First-principles data

Q: What does LDA give for β-gallium sesquioxide?
A: The relative energy vs. the R-3c polymorph is 3.56 meV per atom.

Q: What does rev-vdW-DF2 give for carbon dioxide (P42/mnm) (initially P42/mnm)?
A: The relative energy vs. the R-3c polymorph is -1.82 meV per atom.

Q: What does OFR2 give for trinickel carbide (P6322) (remark: doubtful: it includes the strain energy of another functional's geometry)?
A: The relative energy vs. the R-3c polymorph is 1.09 meV per atom.

Q: What does LDA give for CSe2 (Pa-3) (remark: doubtful: it includes the strain energy of another functional's geometry)?
A: The relative energy vs. the R-3c polymorph is 682.3 meV per atom.